DFT results

* amorphous SiO2 slab bearing 4.1 OH per square nanometer of surface, band of the symmetric Si-O stretch of O bonded to C and Si (mixed with the symmetric Si-O stretch of O bonded to two Si; one mode per cell) at the reacting site after the step O-H* + SiPh(OMe)3 → O-SiPh(OMe)2* + MeOH, simulation cell of 1.5 nm²: GGA-PBEsol (remark: not checked against measurements; one small patch, and a learned potential made the glass; the product may have lower forms; rough, from few k-points) integrated IR absorption intensity per cell, summed over both in-plane polarisations 150 km/mol